Cd$_{2}$Eu$_{5}$Sb$_{5}$F (Cmcm) was studied in r²SCAN+rVV10, where its formation energy equals -1.39 eV atom⁻¹.

Li23Sr6 (Fm-3m) was studied in r2SCAN, where its intraband plasma frequency equals 3.83 eV, its √⟨v_F²⟩ equals 5.16 ×10⁵ m/s and its resistivity–mean free path product (ρλ) equals 18.4 ×10⁻¹⁶ Ω m².

SnTaHf$_{2}$ (P4/mmm) was studied in r2SCAN, where its mean Bader effective charge Q$_{B}$ of Hf equals 0.90 e, its mean Bader effective charge Q$_{B}$ of Ta equals -0.62 e and its mean Bader effective charge Q$_{B}$ of Sn equals -1.19 e.

AlScY$_{2}$ (P4mm) was studied in r2SCAN, where its shortest Sc–Al bond length equals 2.97 Å, its shortest Y–Al bond length equals 3.15 Å and its shortest Y–Sc bond length equals 3.42 Å.